Task: estimate the r2SCAN result for La4TiV4O15 (C2/c, #15).
Answer: largest atomic moment 1.09 μB, magnetisation 0.00 T and lead of parallel spins over the best other order -7 meV per magnetic atom

Task: estimate the phonons alone in r²SCAN, at 300 K result for Zr3B4P (P-6m2, #187) (spin-orbit: if heavy).
Answer: phonon-limited resistivity at 300 K in r2SCAN, with any correction for spin-orbit coupling 15.23 μΩ cm and mean free path of electrons at 300 K in r2SCAN, with any correction for spin-orbit coupling 12.6 nm

Task: estimate the r2SCAN result for RbPd2P2 (Cmcm, #63).
Answer: magnetic moment 0.00 μB/atom

Task: estimate the PBE0 result for RbSc2TaO6 (R-3).
Answer: computed band gap 6.76 eV